Calculated properties

We ran r2SCAN molecular dynamics on a recoiling Te atom in Sb2Te3 (tetradymite structure, bonded to 6 Sb, 140-atom cell at 0 K, at r2SCAN+rVV10's lattice, kicked along [-0.35 1 -0.65 0.03], 36° from pointing at a bonded neighbour, on a line that passes 0.9 Å from the Te atom 4.2 Å ahead, one trajectory after a recoil of 10.9 eV) and found that its PKA kinetic energy at t = 7.97 fs is 10.68 eV, its PKA kinetic energy at t = 10.77 fs is 10.49 eV, its PKA kinetic energy at t = 16.46 fs is 9.89 eV, its PKA kinetic energy at t = 25.39 fs is 8.36 eV, its PKA kinetic energy at t = 35.35 fs is 6.09 eV and its PKA kinetic energy at t = 51.97 fs is 3.26 eV.